| Compound | Space group | Case | Functional | Remark | Result |
|---|---|---|---|---|---|
| tetragonal strontium titanate | I4/mcm | substitutional Pd on the Ti site, N↑ − N↓ equivalent to 0 μB at q = 0 and 1 μB at q = -1 | HSE06 | the carrier changes its orbital on the way; depends on the cell's size; may include a distortion of the host itself; from an extrapolated curve; such barriers missed their lab check, and real ones can be far lower | electron capture barrier Eb (classical, CCD, initial charge state q = 0) 0.00 eV |
| 4H-silicon carbide | - | H interstitial defect next to a Si vacancy, at a cubic (k) Si lattice site, total spin moment 1 μB in the -2 charge state and 0 μB in the -3 charge state | r2SCAN | the carrier changes its orbital on the way; such barriers missed their lab check, and real ones can be far lower | electron capture barrier Eb (classical, CCD, initial charge state q = -2) 0.00 eV; Marcus barrier height for electron trapping at the defect with charge -2 0.00 eV |
| rutile titanium dioxide | P42/mnm | substitutional Mn on the Ti site, N↑ − N↓ equivalent to 4 μB at q = +1 and 3 μB at q = 0 | HSE06 | the same atoms are lower as another defect; depends on the cell's size; such barriers missed their lab check, and real ones can be far lower | electron capture barrier Eb (classical, CCD, initial charge state q = +1) 1.30 eV |
| wurtzite gallium nitride | P63mc | Ga vacancy next to substitutional Be on the Ga site, total magnetic moment 1 μB for q = +1 and 0 μB for q = 0, metastable configuration at q = 0 | DD-r²SCAN | the same atoms are lower as another defect; such barriers missed their lab check, and real ones can be far lower | electron capture barrier Eb (classical, CCD, initial charge state q = +1) 0.37 eV; Marcus barrier height for electron trapping at the defect with charge +1 0.33 eV; Marcus barrier for hole capture in charge state 0 0.59 eV |